DFT-PBEsol run on orthorhombic CaAuZn3 (space group Cmcm), (110) face, 10.2 Å thin film finished: mean density of states in a window of roughly ±0.2 eV centred on E_F = 0.463 states/eV per atom